Calculated properties

compound, symmetry, case, functional, remark, result
C, Fd-3m, "S on C's site, charge -1, spin 1/2, about C2v symmetry, nucleus: C with 4 C at 1.53 to 1.56 Å, 3.07 Å from the atom with the most spin, mean of 4 alike", r2SCAN on HSE06 geometries, probably depends on the cell's size; in a test radical the isotropic part was over 25% off the all-electron value, isotropic ¹³C hyperfine coupling a 24.4 MHz; axial ¹³C hyperfine coupling b (A∥ = a + 2b) 0.80 MHz
α-Al2O3, R-3c, "C on O's site next to F on O's site, charge -3, atom: Al with 1 F at 1.89 Å, 2 O at 1.89 to 1.96 Å and 1 C at 2.07 Å, part of the defect", HSE06 ΔSCF on r2SCAN geometries, "such values missed their lab check, which had only other elements", core-level Al 2p binding-energy shift (relative to the perfect crystal) -2.68 eV
germanium dangling bond back-bonded to three germanium atoms near the interface of SiO₂ with Ge(001), -, "0.7 Å deep in Ge, measured from interface 1", HSE06 hybrid DFT, one site in one model, "net spin moment (charge state -1) 0.00 μB; length of the Ge atom's shortest bond, to Ge (charge state -1) 2.521 Å; intrinsic atomic orbital (IAO) charge of the Ge atom (charge state -1) -0.08 e"
Os2Al3, I4/mmm, "free-standing 2.83 nm thick (001) film, 20 atomic layers, both faces Al-terminated and cut 1.26 Å above the next Os layer", PBEsol on rescaled r2SCAN geometries, not checked against measurements, excess energy over the bulk crystal (0 K) 0.099 eV/atom; excess energy per nominal surface area (0 K) 1.64 J/m²
clean (1̄11) facet of monoclinic HfO₂, -, "reaction CCTBA → CO* + C11H10Co2O5* (dissociative adsorption), periodic surface cell, 1.31 nm²", r2SCAN+rVV10, not checked against measurements; a more strongly bound state lies off this path, adsorption energy before reaction (negative if bound) -1.21 eV
α-In₂Se₃-like monolayer Al₂Te₃, -, transition state of coherent polarization reversal at fixed lattice, r2SCAN+rVV10, not checked against measurements, shortest Al-Te distance (Al with 6 neighbors) 2.65 Å; longest Al-Te distance (Al with 6 neighbors) 3.54 Å
amorphous Ga-Zn oxide (Ga:Zn = 1:1), -, "O atom (bonded to 1 Ga and 2 Zn; 3.23 Å from the defect) at interstitial H (charge -1; as H on metal; nearest metals Zn at 1.7 Å, Ga at 1.8 Å, Zn at 3.1 Å, Zn at 3.2 Å and Ga at 3.2 Å)", r2SCAN meta-GGA, such values missed their lab check; a learned potential made the glass; usually not the lowest form at this charge, quadrupole coupling C_Q of ¹⁷O 5.36 MHz; field-gradient asymmetry η 0.41
a-In-Ga-O (cation ratio In:Ga = 1:1), -, "Ga atom (neighbours O at 1.95, 1.95, 1.97 and 1.97 Å; H at 1.55 Å; nearest metal In at 2.82 Å; 1.55 Å from the defect) at interstitial H (charge -1; as H on metal; nearest metals Ga at 1.5 Å, In at 2.0 Å, In at 2.8 Å, Ga at 3.1 Å and In at 3.5 Å)", LAK ΔSCF on r2SCAN geometries, "not checked against measurements; a learned potential made the glass; usually not the lowest form at this charge; without the cell's charged background, about 0.2 eV higher per unit of positive charge", core-level Ga 2p binding-energy shift (relative to its element's mean in the defect-free film) -0.26 eV
Ta(NH)I₃* → Ta(HI)NI₂* on the N-terminated ε-TaN(101̄1) surface, -, -, optB88-vdW//rev-vdW-DF2, "the same calculation in rev-vdW-DF2 missed its lab check; a pose with a barely broken bond is lower; the path's real top is probably higher; only an estimate, as no saddle converged", activation barrier from the adsorbed reactant 0.78 eV
wurtzite AlN, P63mc, "Be on Al's site next to Sc on Al's site, charge +1, spin 1, about C1 symmetry, nucleus: Sc with 4 N at 2.02 to 2.14 Å, part of the defect, 3.77 Å from the atom with the most spin", PBEsol on HSE06 geometries, not checked against measurements; not a gapped ground state in this method, quadrupole coupling eQVzz/h of ⁴⁵Sc -12.0 MHz
Ga₂O₃ (amorphous), -, "reaction Ga-O + HCl → Ga-Cl + H-O of one molecule with one Ga-O bond, at one 1.79 Å bond picked for a low transition state and for a low product, with the attacked Ga bonded to 4 O, and the leaving O to 2 Ga at an angle of 103° to the bond, before the molecule comes", r2SCAN+rVV10, a learned potential made the glass, Bader charge of the attacked Ga 1.90 e; Bader charge of the leaving O -1.23 e
a-InGaZnO₄, -, "O atom (bonded to 2 In and 1 Ga; 3.48 Å from the defect) at an O vacancy with one H 3.4 Å away (charge -1; as H on metal; the missing O was bonded to 3 In and 1 Ga; the metals nearest to the vacant site are Ga at 1.5 Å, Zn at 1.9 Å, Ga at 2.2 Å, Zn at 3.2 Å and Ga at 3.3 Å)", r2SCAN meta-GGA, "not checked against measurements; a learned potential made the glass; metals trap two of the electrons, and in HSE06 such forms are almost never as stable as charge +1; without the cell's charged background, about 0.2 eV higher per unit of positive charge; with the core hole its sign may differ", initial-state O 1s binding-energy shift (relative to its element's mean in the defect-free film) -0.28 eV; initial-state O 1s binding-energy shift (relative to the same atom without the defect) -0.13 eV
bare InP(110), -, "surface In atom (bonded to 3 P, and to O of the adsorbate; 0.5 Å below the adsorbate-free surface's top heavy atom) beside intact adsorbed RuO4, coverage 0.68 per nm²", r2SCAN on r2SCAN+rVV10 geometries, "partly dissociated, with a bond stretched by over 18%; at best metastable, as a reacted form is lower", "Bader charge of In (ground state) 1.03 e; Bader charge of In (with the core hole, counting its charge) 1.17 e"
GaN with Si₃N₄ films on its polar faces, -, Ga atom (bonded to 4 N at 1.87 to 1.99 Å; 3.0 Å from the defect's centre; 1.4 Å into the GaN from the interface at the N face (000-1) of GaN) at a Si dangling bond (backed by three N) (charge 0; spin moment 1 μB; 1.0 Å into the amorphous Si3N4 from the interface at the N face (000-1) of GaN) in a stack, HSE06 hybrid DFT, one small model of the interface, intrinsic-atomic-orbital (IAO) charge of Ga (ground state) 0.84 e
wurtzite GaN, P63mc, "P on N's site next to a vacancy of N, charge +1, C1 symmetry", r2SCAN meta-GGA, -, mean distance from P to 4 Ga neighbours (for the defect's P) 2.215 Å; net spin moment 0 μB
amorphous In-Ga-Zn oxide (In:Ga:Zn = 5:1:6), -, "H atom (neighbours Zn at 1.73 Å (which has 3 O), In at 2.06 Å (5 O); nearest O at 2.51 and 2.67 Å) at an O vacancy holding one H (charge 0; as H on metal; the missing O was bonded to 2 In and 2 Zn; nearest metals Zn at 1.9 Å, In at 2.0 Å, In at 2.0 Å, Zn at 2.3 Å and Zn at 3.1 Å)", r2SCAN meta-GGA, not checked against measurements; a learned potential made the glass; it may ionize in a larger cell; this form is never the stable one in HSE06, isotropic ¹H hyperfine coupling 99 MHz; principal ¹H hyperfine value (smallest in size) 96.0 MHz; principal ¹H hyperfine value (middle in size) 97.0 MHz; principal ¹H hyperfine value (largest in size) 106 MHz
surface reaction H₂O(ads) → OH(ads) + H(ads) on Cp-covered Mo(321) (2.4 Cp nm⁻²), -, cell cross-section 1.67 nm^2, r2SCAN+rVV10//rev-vdW-DF2, not checked against measurements; the layer rearranges into a lower form than its reference; the layer has a lower arrangement that the search missed, reaction energy (each species adsorbed separately) -1.87 eV
"Ge(100) 2×1 with each dimer OH-capped on one atom and H-capped on the other, the OH-capped atoms all on the same side of the row, and 3.1 F per nm² substituted for OH", -, 1.28 nm^2 surface supercell, r2SCAN+rVV10, -, mean Bader charge before the modification (surface Ge bonded to 1 F of the added atoms) 0.48 e; mean Bader charge after the modification (surface Ge bonded to 1 F of the added atoms) 0.68 e; mean length of the intact back bonds to Ge before the modification (surface Ge bonded to 1 F of the added atoms) 2.469 Å; mean length of the intact back bonds to Ge after the modification (surface Ge bonded to 1 F of the added atoms) 2.467 Å
"initially bare anatase TiO2(001), after adsorbing 5.5 HBr per nm²", -, "reaction HBr(g) → HBr(surface, split or whole), 1.28 nm² cell", r2SCAN+rVV10, "not checked against measurements; a rebuilt layer, which a real surface needn't reach; the starting surface has a lower form", mean reaction energy (from zero up to this coverage) -1.57 eV; mean reaction energy (from 3.1 per nm² up to this coverage) -1.04 eV
"the aqueous conversion of [Co(NO3)(OH)(H2O)4]⁺ (octahedral, singlet, ligand bound by 1 O) to [Co(NO3)(OH)(H2O)4]⁺ (octahedral, quintet, ligand bound by 1 O)", -, "ligand, in any protonation state: nitrate", ωB97M-V/SMD//B3LYP-D4 with 12 explicit outer waters and a learned potential's vibrations, not checked against measurements; unsure by about 10 kJ/mol, standard Gibbs energy change at 25 °C 39.0 kJ/mol
Si-N bond-breaking step for H-rich SiN_x:H or polysilazane (cluster model SiH₃-NHSiH₃) reacting with H₃PO₄ in water, -, "with 3 extra explicit water molecules and 1 M etchant, via an associative route", PBE0-D3(BJ)/SMD//B3LYP-D4, "this method missed its lab check; the change with temperature is unreliable; rough, as its top isn't a saddle; ωB97M-V's Si-N barriers are far below those from measured etch rates", "log10 of the Eyring rate per bond in s⁻¹ (80 °C, 1 mol/L of etchant) 3.4; log10 of the Eyring rate per bond in s⁻¹ (160 °C, 1 mol/L of etchant) 3.3"
Zn_Ti substitutional defect in amorphous Ti₄₂Si₈N₅₀, -, "sample mean, one value per site", PBEsol on r2SCAN geometries, not checked against measurements; a learned potential made the glass; sites were chosen for an easy hop of the host's atom, binding energy to a neighbouring Ti vacancy (positive if they attract) 0.28 eV; barrier to hop into a neighbouring Ti vacancy 0.29 eV
ordered Hf₀.₅Zr₀.₅O₂, P1̄, "point defect Ca_Hf, ordered phase of the alloy, optimal growth conditions for incorporation, chemical potentials of -5.74 eV (Ca) and -9.21 eV (Hf) relative to their elemental references", r2SCAN with HSE06 band edges + a polaron self-interaction correction, not checked against measurements, formation energy with Fermi level at valence band top (charge -1) 4.52 eV
amorphous Ga-Zn oxide (Ga:Zn = 1:2), -, "O atom (neighbours Ga at 1.87 Å (which has 4 O), Zn at 1.93 Å (4 O), Zn at 2.00 Å (5 O), Zn at 2.01 Å (4 O)), defect-free, quenched sample 2, 1 eV broadening, energy scale calibrated to ZnO's measured peak", LAK with a full core hole on r2SCAN geometries, such values missed their lab check; a learned potential made the glass, onset of the O K-edge absorption (where the cross-section reaches 0.25 Mb) 532.80 eV; centroid of the O K-edge absorption (over 528 to 548 eV) 538.80 eV; peak energy of the O K-edge absorption (1st of 2 peaks) 534.6 eV; peak energy of the O K-edge absorption (2nd of 2 peaks) 537.3 eV
gaseous ZnMe(NHMe), -, name: methyl(methylamido)zinc, binary-encounter-Bethe (BEB) theory on G0W0 levels//ωB97X-D3(BJ), not checked against measurements, "electron-impact ionization rate coefficient (Maxwellian electrons, kT = 2 eV) 4.4e-16 m³/s; electron-impact ionization rate coefficient (Maxwellian electrons, kT = 3 eV) 2.9e-15 m³/s; electron-impact ionization rate coefficient (Maxwellian electrons, kT = 5 eV) 1.7e-14 m³/s; electron-impact ionization rate coefficient (Maxwellian electrons, kT = 10 eV) 8.3e-14 m³/s"
"TiO₂:Ga,Cl (rutile, 1 Ga_Ti + 1 Cl_O in 16 f.u.)", -, "lowest in energy of the arrangements tried, relaxed to σ_ij = 0, Cm space group, indexed on the ideal rutile cell with a ≤ b", DFT (PBEsol), not checked against measurements; the rutile cell can't hold a distortion that may lower it, lattice constant a 4.645 Å; lattice constant b 4.645 Å; lattice constant c 2.952 Å; volume per formula unit 31.83 Å³; largest deviation of a cell angle from 90° 2.0 degrees
a-In-Zn-O (cation ratio In:Zn = 1:3), -, "Zn atom (bonded to 4 O; 2.34 Å from the defect) at two interstitial H from a split H2 (charge 0; as one H on metal and a hydroxyl; the metals nearest to either H are Zn at 1.6 Å, Zn at 2.3 Å, Zn at 2.4 Å, Zn at 2.4 Å and Zn at 2.6 Å)", r2SCAN meta-GGA, not checked against measurements; a learned potential made the glass; with the core hole its sign may differ, initial-state Zn 1s binding-energy shift (relative to its element's mean in the defect-free film) 0.02 eV; initial-state Zn 1s binding-energy shift (relative to the same atom without the defect) -0.16 eV
gaseous InH2(NEt2), -, name: (diethylamido)dihydridoindium, binary-encounter-Bethe (BEB) theory on G0W0 levels//ωB97X-D3(BJ), not checked against measurements, total electron-impact ionization cross section at 10 eV 0.380 Å²; total electron-impact ionization cross section at 12 eV 1.11 Å²; total electron-impact ionization cross section at 15 eV 3.21 Å²; total electron-impact ionization cross section at 20 eV 7.56 Å²; total electron-impact ionization cross section at 30 eV 13.7 Å²; total electron-impact ionization cross section at 50 eV 18.8 Å²
O interstitial near the amorphous HfO₂/amorphous SiO₂ interface, -, "6.0 Å from interface 1 in a-HfO₂, bonded to 2 O for q = +2 and to 3 Hf for q = -2", HSE06 hybrid DFT, one site in one model; this method missed its lab check; includes rebonding, mass-weighted displacement ΔQ between the charge states (+2/+1) 18.0 amu^½ Å
ordered Ga₀.₅Al₀.₅Sb, P4̄m2, "point defect Zr_Ga, ordered phase of the alloy", r2SCAN+rVV10, -, "unpaired electrons (charge +1) 0.0; unpaired electrons (charge 0) 1; local moment on the Zr atom (charge 0, in its PAW sphere) 0.55 μB"
β-Si3N4(0001) with 6.0 NH2 and 6.0 NH per nm², -, "band of the Hf-N stretch of N bonded to two C and Hf (mixed with the rock of CH3 bonded to N; one mode per cell) at the reacting site after the step N-H* + Hf(NMe2)4 → N-Hf(NMe2)3* + HNMe2, 1.5 nm² cell", DFT (PBEsol), "not checked against measurements; the product may have lower forms; less sure, as it couples to atoms that were held", "infrared intensity (per cell, field normal to the surface) 9.4 km/mol"
La₂Si₂O₇ (amorphous), -, "reaction Si-O + H2 → Si-H + H-O of one molecule with one Si-O bond, at one typical 1.61 Å bond of the attacked SiO4 unit, leaving O shared by 1 Si and 2 La, its other bonds at 95° and 139° to this one", transition-state theory on r2SCAN+rVV10, "not checked against measurements; a learned potential made the glass; other bonds change too; the search is unsure in glasses with a metal; includes the molecule's move from another atom, where it may react more easily; the attacked bond doesn't fully break; no tunnelling or back reaction", "log10 of the rate constant in s⁻¹ (once the molecule is beside the bond, 400 °C) -4.1; log10 of the rate constant in s⁻¹ (once the molecule is beside the bond, 900 °C) 3.0"